Simulation summary

monoclinic HfO2 (space group P21/c), Br on O's site, charge 0, spin 1/2, on the O site with 3 Hf at a mean 2.08 Å, about C1 symmetry, nucleus: Hf with 7 O at 2.05 to 2.26 Å, 5.48 Å from the atom with the most spin / PBEsol on HSE06 geometries (remark: hardly checked against measurements for such a metal; the orbital term is left out, and may be large; the isotropic part lacks core polarization) / ¹⁷⁷Hf isotropic hyperfine parameter a_iso: 14.3 MHz / dipolar ¹⁷⁷Hf hyperfine coupling constant T (A∥ = a_iso + 2T): -0.35 MHz